Simulation summary

- VMnCoSi (F-43m), (110) surface, 5.9 Å film: r2SCAN meta-GGA (remark: doubtful: it includes the strain energy of another functional's geometry) surface energy σ 2.46 J/m2